Simulation summary

amorphous HfO₂ with 6.7×10¹⁴ OH/cm², reaction O-H* + HfCl4 → O-HfCl3* + HCl at a full inhibitor layer of p-toluidine (bound by toluidine + OH* → C7H8N* + H2O; 4.2 per nm²), 1.19 nm² cell, gas at 10 Pa
functional: transition-state theory on optB88-vdW//r2SCAN+rVV10
remark: not checked against measurements; an unconfirmed saddle; one patch of a glass that a learned potential made; other bonds change too; with estimated vibrations
log10(r_net / s⁻¹) per site at 150 °C, competing reactions neglected: -18.3
log10(r_net / s⁻¹) per site at 250 °C, competing reactions neglected: -15.0
log10(r_net / s⁻¹) per site at 350 °C, competing reactions neglected: -12.8